r2SCAN meta-GGA gives cubic ScBe2 (space group Fd-3m) a theoretical density of 2.71 g/cc, a decomposition energy (negative if stable) of 67 meV per atom, a crystal binding energy relative to isolated atoms of 3.97 eV/atom and a D(E_F) of 0.39 per eV per atom.